{"formula": "CaLa2Ir", "sg": "R-3m", "xc": "PET-OMat-S (machine-learned potential)", "bulk modulus [GPa]": 23}